First-principles data

PBEsol on HSE06 geometries gives Zr-site vanadium in monoclinic ZrO2 (charge -1, spin 1, about C1 symmetry, nucleus: V with 7 O at 2.02 to 2.33 Å, part of the defect and with the most spin) a local spin population from Voronoi analysis of 1.822 electrons.
ωB97M-V/C-PCM//B3LYP-D4 gives the aqueous cleavage of the Si-N bond of Si(SiH3)2(NH2)-NHSiH3 (a cluster model of silicon-rich nitride) by HF with H3O⁺ (associative mechanism, 3 additional explicit waters, preformed etchant complex at 1 mol/L) (remark: this method missed its lab check) a Gibbs free energy of association of the separated reactants into the reactant complex at 25 °C of -32.6 kJ mol⁻¹, a ΔG(separated reactants → TS1) for Si-F formation with 2 H transfers at 25 °C of -17.6 kJ mol⁻¹, a free energy of intermediate 1 (adduct) at 25 °C with respect to the separated reactants of -43.9 kJ mol⁻¹, a ΔG(separated reactants → TS2) at 25 °C (H transfer) of -43.2 kJ mol⁻¹, a ΔG of the second intermediate vs. separated reactants (adduct, 25 °C) of -66.1 kJ mol⁻¹ and a free energy of the product complex with respect to the isolated reactants at 25 °C of -103.4 kJ mol⁻¹.
r²SCAN+rVV10//rev-vdW-DF2 gives Al(CH3) on the Al-terminated (110) surface of γ-TiAl bearing 11.0 C atoms per nm² (surface cell area 1.37 nm²) (remark: the same calculation in rev-vdW-DF2 missed its lab check on clean surfaces; the surface itself rearranges; the layer rearranges into a lower form than its reference; may include a further rebuilding of the surface; the slab's lower magnetic state isn't used) a formation energy relative to Al(s), CH4(g) and H2(g) of -0.97 eV and a change in adsorption energy relative to the clean surface (positive = weaker binding) of -0.64 eV.
HSE06 on r²SCAN geometries gives Cl_Se-doped wurtzite CdSe (P63mc, 2.78% of Se sites, 4.9×10²⁰ cm⁻³) (neutral dopants in a periodic supercell, lattice constants fixed at the undoped r2SCAN+rVV10 values, without SOC) (remark: not checked against measurements) a doped-to-undoped band velocity ratio at the Fermi surface, corrected for supercell band folding of 0.99, a Fermi-surface spectral weight of the unfolded band of 97 %, a proportion of the band's wavefunction weight on Cl sites at E = EF of 1.5 % and a percentage contribution of the replaced atom to the undoped band at the Fermi level of 1.5 %.
ωB97M-V//r²SCAN+rVV10 with a CCSD(T) cluster correction gives the ligand transfer O* + BF3 → O-BF2* + F*, which hands F to a top Si atom (originally bonded to 4 O) on amorphous SiO2 with 1.4 free OH per nm² (1.45 nm² surface cell) (remark: not checked against measurements; one patch of a glass that a learned potential made; the site is in a strained three-membered ring; the surface is metastable, as it has a lower form) an activation energy from the adsorbed state of 0.37 eV, a transition-state energy relative to the separated reactants of -0.10 eV, an Eb,rev of 1.80 eV and an effective activation energy Ea,eff (largest uphill climb from any state to a later one) of 0.37 eV.
HISS gives an O vacancy near the SiO2/Si0.75Ge0.25(001) interface, Si0.75Ge0.25 coherently strained to Si (5.7 Å into the amorphous SiO2 from interface 1, total charge 0, reaction: Si-Si + HCl → Si-Cl + H-Si) (remark: one path at one site in one model; an end point may not be fully relaxed; may include a change elsewhere in the stack; more than one step, with one saddle converged; not checked against measurements) a transition-state energy relative to the isolated neutral site and gas-phase HCl of 1.68 eV.
HSE06-D3(BJ)//r²SCAN+rVV10 gives the reaction N-H* + PO(OMe)3 → N-PO(OMe)2* + MeOH (first ligand exchange) on NH2/NH-terminated β-Si3N4(0001) (6.0 and 6.0 nm⁻², respectively) (1.50 nm² supercell) (remark: not checked against measurements) a reactant adsorption energy (negative if bound) of -0.69 eV, a net energy change from isolated reactants to isolated products of -0.41 eV, a net energy change from isolated reactants to isolated products at the most favorable site examined of -0.55 eV, a reaction energy ΔEr before product desorption, referenced to the separated reactants of -0.78 eV and a gaseous product desorption energy of 0.37 eV.
optB88-vdW//rev-vdW-DF2 predicts that loss of CO from adsorbed Co(CH2CHCH2)(CO)3, giving Co(CH2CHCH2)(CO)2* and CO*, on Si-terminated CoSi2(111) already carrying 5.4 CH3 per nm² (surface cell area 1.49 nm²) (remark: the same calculation in rev-vdW-DF2 missed its lab check on clean surfaces' barriers; the surface itself rearranges; only an estimate, as no saddle converged) has a reaction barrier measured from the adsorbed reactant of 1.12 eV.